Ni3TeO6-type Mn₂FeWO₆, neutral copper interstitial (Cuᵢ), 40-atom cell; HSE06 hybrid DFT; total magnetic moment per cell 15 Bohr magnetons; largest local spin magnetic moment μ_spin 4.289 Bohr magnetons
BaMnS₂O₈ [P321, trigonal], neutral manganese self-interstitial (Mnᵢ), 36-atom cell; r²SCAN+rVV10; total magnetic moment per cell 18 Bohr magnetons; largest local spin magnetic moment μ_spin 4.170 Bohr magnetons
orthorhombic perovskite scandium orthoaluminate, iron replacing aluminum (Fe_{Al}), 1 in 8; PBEsol+U; total magnetic moment per cell 5 Bohr magnetons; largest local spin magnetic moment μ_spin 4.284 Bohr magnetons
magnesium monoxide (MgO) [Fm-3m, cubic], chromium replacing magnesium (Cr_{Mg}), 1 in 27; r2SCAN meta-GGA; total magnetic moment per cell 4 Bohr magnetons; largest local spin magnetic moment μ_spin 3.320 Bohr magnetons